Computed values

Ga4TeSeS2, two-dimensional crystal by DFT (LDA) → average electron effective mass 0.20 mₑ